Calculated properties

Ba2SbSnP (space group P21/m), (100) surface, 7.4 Å film
functional: TM
theoretical direct gap Eg,dir: 0.566 eV